First-principles data

1. GaN, Li replacing Ga, neutral, 2 unpaired electrons, 1e20 defects/cm³, averaged over directions: r2SCAN + T-matrix and Boltzmann transport (remark: this method missed its lab check; leaves out scattering by the defect's spin or reorientation; the change in the bonds probably reaches beyond the atoms calculated; sensitive to a small gap between the defect's levels) lattice thermal conductivity at 200 K 125 W/(m K), lattice thermal conductivity at 400 K 72.8 W/(m K), lattice thermal conductivity at 600 K 54.1 W/(m K)